First-principles data

| Crystal | Space group | Theory | Remark | ΔHf [eV per atom] |
|---|---|---|---|---|
| Li₉Mg₂CoO₃ | P-3m1 | TM | doubtful: it includes the strain energy of another functional's geometry | -0.71 |
| KLaRu₂O₆ | P4/mmm | LAK | doubtful: it includes the strain energy of another functional's geometry | -2.01 |
| CdMg₄S₃Te₂ | Imm2 | SCAN | doubtful: it includes the strain energy of another functional's geometry | -1.21 |
| LaInS₂ | R-3m | HSE06 | doubtful: it includes the strain energy of another functional's geometry | -1.56 |